First-principles data

[rev-vdW-DF2 with HSE06 band edges] ordered Hf0.5Zr0.5O2 [P-1], potassium at an interstitial site (K_{i}), an ordered alloy, with the pure elements as reservoirs (remark: a lower state may be missing; not checked against measurements): defect formation energy E^f for a mid-gap Fermi level = 3.89 eV, stable charge state q at midgap EF = 1 e
[GGA-PBEsol] amorphous SiO2 with 4.1 OH/nm², band of the Si-O stretch of OH bonded to Si (mixed with the motion of the slab's own bonds; the 2nd highest in wavenumber of 3 such; 2 modes per cell) at the reacting site after the step O-H* + HfCl4 → O-HfCl3* + HCl, 1.5 nm² cell (remark: not checked against measurements; one small patch, and a learned potential made the glass; the product may have lower forms; rough, from few k-points): total in-plane IR intensity per cell (both components added) = 350 km/mol
[r2SCAN + harmonic transition-state theory] dangling-bond C adatom (over second-layer C, Si3 backbonds) near N-treated SiO2/4H-SiC on the polar faces, 0.5 Å into the amorphous SiO2 from interface 1, the Si face, (0001), of 4H-SiC against nitrided SiO2, total charge -1, reaction: C-H + H in a bond of the channel → bare C + H2 (remark: one path at one site in one model; the bonds that change differ from those named; a lower spin state wasn't relaxed; only H's modes are counted; no tunnelling; the same calculation in HSE06 missed its lab check): forward kinetic isotope effect, kH/kD, at 125 °C = 5.4, forward kinetic isotope effect, kH/kD, at 400 °C = 2.7, kr,H/kr,D at 125 °C = 2.8, kr,H/kr,D at 400 °C = 2.3
[ωB97M-V//ωB97X-D3(BJ)] metathesis reaction SiH3OCH3 + BH3 → SiH4 + BH2OCH3 in the gas phase (remark: not checked against measurements): ΔH_rxn at 298 K = -71.8 kJ mol⁻¹, ΔGr at 1 bar and 100 °C = -67.6 kJ mol⁻¹, ΔGr at 1 bar and 200 °C = -66.5 kJ mol⁻¹, ΔGr at 1 bar and 300 °C = -65.3 kJ mol⁻¹, ΔGr at 1 bar and 400 °C = -64.2 kJ mol⁻¹